- bilayer with WSeTe on top of WSe<sub>2</sub>: HSE06 with r2SCAN's spin-orbit shift computed band gap of WSe<sub>2</sub> 1.720 eV, computed band gap of WSeTe 1.493 eV
- bilayer with antimonene on top of W<sub>0.25</sub>Mo<sub>0.75</sub>Te<sub>2</sub>: HSE06 with r2SCAN's spin-orbit shift computed band gap of W0.25Mo0.75Te2 1.328 eV, computed band gap of antimonene 1.466 eV
- bilayer with ZrSeS on top of W<sub>0.75</sub>Mo<sub>0.25</sub>Se<sub>2</sub>: HSE06 with r2SCAN's spin-orbit shift computed band gap of W0.75Mo0.25Se2 1.741 eV, computed band gap of ZrSeS 1.376 eV
- bilayer with ZrS<sub>3</sub> on top of SnS: HSE06 with r2SCAN's spin-orbit shift computed band gap of SnS 2.126 eV, computed band gap of ZrS<sub>3</sub> 2.013 eV
- WSeS on Sb2Te3: HSE06 with r2SCAN's spin-orbit shift computed band gap of Sb<sub>2</sub>Te<sub>3</sub> 0.718 eV, computed band gap of WSeS 1.904 eV
- bilayer with In2Se3-oct on top of Cu<sub>2</sub>WS<sub>4</sub>: HSE06 with r2SCAN's spin-orbit shift computed band gap of Cu<sub>2</sub>WS<sub>4</sub> 2.485 eV, computed band gap of In<sub>2</sub>Se<sub>3</sub>-oct 1.504 eV
- PtSeTe on HfSe2: HSE06 with r2SCAN's spin-orbit shift (remark: unreliable, as it has next to no gap) computed band gap of HfSe<sub>2</sub> 1.132 eV, computed band gap of PtSeTe 1.131 eV
- BiOI on WSi2N4: HSE06 with r2SCAN's spin-orbit shift computed band gap of WSi<sub>2</sub>N<sub>4</sub> 2.730 eV, computed band gap of BiOI 2.015 eV
- bilayer with HfNBr on top of SnS: HSE06 with r2SCAN's spin-orbit shift computed band gap of SnS 2.126 eV, computed band gap of HfNBr 2.972 eV
- bilayer with PtSSe on top of HfS<sub>2</sub>: HSE06 with r2SCAN's spin-orbit shift computed band gap of HfS<sub>2</sub> 2.007 eV, computed band gap of PtSSe 2.111 eV
- bilayer with WTeSe on top of PtSe<sub>2</sub>: HSE06 with r2SCAN's spin-orbit shift computed band gap of PtSe<sub>2</sub> 1.741 eV, computed band gap of WTeSe 1.493 eV
- bilayer with PtTeS on top of MoTe<sub>2</sub>: HSE06 with r2SCAN's spin-orbit shift (remark: unreliable, as it has next to no gap) computed band gap of MoTe<sub>2</sub> 1.367 eV, computed band gap of PtTeS 1.230 eV
- Mo0.25W0.75Te2 on WTeS: HSE06 with r2SCAN's spin-orbit shift computed band gap of WTeS 1.649 eV, computed band gap of Mo<sub>0.25</sub>W<sub>0.75</sub>Te<sub>2</sub> 1.223 eV
- bilayer with SnSe<sub>2</sub> on top of MgAl<sub>2</sub>S<sub>4</sub>: HSE06 with r2SCAN's spin-orbit shift computed band gap of MgAl<sub>2</sub>S<sub>4</sub> 3.018 eV, computed band gap of SnSe<sub>2</sub> 1.452 eV
- bilayer with In2Se3-oct on top of TeO<sub>2</sub>: HSE06 with r2SCAN's spin-orbit shift computed band gap of TeO<sub>2</sub> 3.665 eV, computed band gap of In<sub>2</sub>Se<sub>3</sub>-oct 1.504 eV
- bilayer with GaTe on top of HfSSe: HSE06 with r2SCAN's spin-orbit shift computed band gap of HfSSe 1.411 eV, computed band gap of GaTe 2.105 eV